Compound & Space group & System & Functional & Remark & Result \\
\hline
hexagonal perovskite Ba$_5$Nb$_4$O$_{15}$ & - & Al$_\text{Nb}$ center (3-fold site), 1/4 substitution & r2SCAN+rVV10 & - & net spin magnetic moment per cell 2 μB; maximum site-projected spin moment 0.595 μB \\
ZnAg5Nb2S8 & P1 & close pair & DFT-r2SCAN & - & net spin magnetic moment per cell 2 μB; maximum site-projected spin moment 0.500 μB; pairwise interaction energy ΔE$_{int}$ (positive = repulsive) 0.108 eV \\
Bi$_{2}$ScLaO$_{6}$ & R3 & Si substituting for Bi (Si$_{Bi}$) (site 2 of 2), 1 out of 6 & DFT-HSE06 & doubtful & net spin magnetic moment per cell 0.500 μB; maximum site-projected spin moment 0.036 μB \\
herzenbergite (SnS) & - & Ir$_\text{Sn}$ center, 1/16 substitution & DFT-r2SCAN & - & net spin magnetic moment per cell 1 μB; maximum site-projected spin moment 0.463 μB \\
NiPbF6 & R-3 & Bi substituting for Pb, 1 in 4 & BEEF-vdW & doubtful: the moment doesn't fit the electron count, so bands are partly filled on this k-mesh & net spin magnetic moment per cell 8.328 μB; maximum site-projected spin moment 1.694 μB \\
rhombohedral CdAlSbTe & R3m & Bi$_\text{Te}$ center, 1/7 substitution & MS0 & doubtful & net spin magnetic moment per cell 0.485 μB; maximum site-projected spin moment 0.096 μB \\
monoclinic InAl$_3$N$_4$ & Pm & O$_\text{N}$ center (site 2 of 8), 1/16 substitution & rev-vdW-DF2 & - & net spin magnetic moment per cell 0.925 μB; maximum site-projected spin moment 0.203 μB \\
monoclinic YFe$_2$O$_4$ & C2/m & neutral V$_\text{Y}$ center, 28-atom supercell & DFT-r2SCAN & doubtful & net spin magnetic moment per cell 0.441 μB; maximum site-projected spin moment 3.750 μB \\
orthorhombic Al$_7$As$_4$Sb$_3$ & Imm2 & neutral V$_\text{Al}$ center (site 1 of 4), 28-atom supercell & LAK & doubtful: the moment doesn't fit the electron count, so bands are partly filled on this k-mesh & net spin magnetic moment per cell 0.513 μB; maximum site-projected spin moment 0.185 μB \\
trigonal Be$_3$CdZn$_2$Te$_6$ & P3m1 & Cl$_\text{Te}$ center (site 2 of 6), 1/24 substitution & DFT-r2SCAN & doubtful: the moment doesn't fit the electron count, so bands are partly filled on this k-mesh & net spin magnetic moment per cell 0.556 μB; maximum site-projected spin moment 0.055 μB \\
tetragonal Pt$_{12}$Ni$_3$Cu & P4/mmm & Ag$_\text{Pt}$ center (site 3 of 5), with 8.33% silver & DFT-r2SCAN & doubtful & net spin magnetic moment per cell 4.901 μB \\
orthorhombic SrMg$_2$WN$_4$ & Pmn2$_1$ & neutral V$_\text{Mg}$ center, 32-atom supercell & DFT-PBEsol & - & net spin magnetic moment per cell 2 μB; maximum site-projected spin moment 0.204 μB \\
antifluorite Na$_2$Se & - & neutral V$_\text{Na}$ center, 24-atom supercell & RS-DDH & - & net spin magnetic moment per cell 1 μB; maximum site-projected spin moment 0.151 μB \\
monoclinic K$_2$CdSnS$_4$ & C2 & I$_\text{S}$ center (site 2 of 2), with 25% iodine & DFT-r2SCAN & - & net spin magnetic moment per cell 1 μB; maximum site-projected spin moment 0.201 μB \\
orthorhombic Zn$_3$Sn$_2$O$_7$ & Cmc2$_1$ & neutral V$_\text{Sn}$ center, 48-atom supercell & DFT-PBEsol & doubtful: the moment doesn't fit the electron count, so bands are partly filled on this k-mesh & net spin magnetic moment per cell 3.779 μB; maximum site-projected spin moment 0.440 μB \\
tetragonal BeZnS$_2$ & I-42d & Cu$_\text{Zn}$ center, 1/8 substitution & DFT-HSE06 & doubtful & net spin magnetic moment per cell 1 μB \\
pyrite-type PbO$_2$ & Pa-3 & Zn$_\text{Pb}$ center, with 12.5% zinc & DFT-r2SCAN & - & net spin magnetic moment per cell 2.074 μB; maximum site-projected spin moment 0.267 μB \\
TiO$_2$-II & Pbcn & In$_\text{Ti}$ center, 1/16 substitution & r2SCAN+D3(BJ) & - & net spin magnetic moment per cell 0.907 μB; maximum site-projected spin moment 0.090 μB \\
galena (PbS) & Fm-3m & Nb$_\text{Pb}$ center, 1/16 substitution & LAK & - & net spin magnetic moment per cell 3 μB; maximum site-projected spin moment 2.145 μB \\
Na2In2SiS6 & Cc & I substituting for S (site 1 of 6), 1 in 24 & DFT (LDA) & doubtful: the moment doesn't fit the electron count, so bands are partly filled on this k-mesh & net spin magnetic moment per cell 0.889 μB; maximum site-projected spin moment 0.399 μB \\
Na2ScCrSe4 & P2/m & Co substituting for Cr, 1 in 4 & GAM & - & net spin magnetic moment per cell 11.01 μB; maximum site-projected spin moment 3.343 μB \\
monoclinic Cd$_3$Hg$_2$ZnSe$_6$ & Pm & Sb$_\text{Se}$ center (site 5 of 6), 1/12 substitution & DFT-r2SCAN & doubtful: the moment doesn't fit the electron count, so bands are partly filled on this k-mesh & net spin magnetic moment per cell 0.778 μB; maximum site-projected spin moment 0.208 μB \\
orthorhombic HfTi$_2$GeO$_8$ & Pmm2 & Bi$_\text{Ge}$ center, 1/4 substitution & DFT-PBEsol & - & net spin magnetic moment per cell 1 μB; maximum site-projected spin moment 0.135 μB \\
tetragonal Tl$_2$HgSiTe$_4$ & I-42m & neutral H$_\text{i}$ center, 32-atom supercell & DFT-r2SCAN & - & net spin magnetic moment per cell 1 μB; maximum site-projected spin moment 0.169 μB \\